DFT results

* hexagonal C2MnNb (P6_3/mmc): MACE-MPA-0 (machine-learned potential) G_VRH 114.4 GPa, Young's modulus (Voigt–Reuss–Hill average) 304.1 GPa, elastic stiffness constant C11 422.1 GPa, elastic stiffness constant C12 210.9 GPa, elastic stiffness constant C13 209.2 GPa, elastic stiffness constant C33 590.0 GPa
* Cs3La3Si2I4 (Cc): PET-OMat-S (machine-learned potential) G_VRH 5.92 GPa, Young's modulus (Voigt–Reuss–Hill average) 15.75 GPa
* orthorhombic BaO9SnSr2Zr2 (Cmmm): rigid-ion Morse (force field) G_VRH 97.62 GPa, Young's modulus (Voigt–Reuss–Hill average) 246.1 GPa, largest normal-mode wavenumber at the simulation cell's Brillouin-zone center 910.7 cm^-1, Poisson's ratio from the Hill-averaged bulk and shear moduli 0.260, longitudinal acoustic velocity (polycrystalline average) 7.151 km s⁻¹, polycrystalline shear wave velocity 4.071 km s⁻¹
* Sc8InGaAl2N12 (P-1): MACE-MPA-0+D3(BJ) (machine-learned potential) G_VRH 140.0 GPa, Young's modulus (Voigt–Reuss–Hill average) 346.1 GPa, largest normal-mode wavenumber at the simulation cell's Brillouin-zone center 686.1 cm^-1, mixing energy relative to Sc4InAlN6 and Sc4GaAlN6 in the C2/m structure 3.508 meV atom⁻¹, Poisson's ratio from the Hill-averaged bulk and shear moduli 0.236, longitudinal acoustic velocity (polycrystalline average) 9.037 km s⁻¹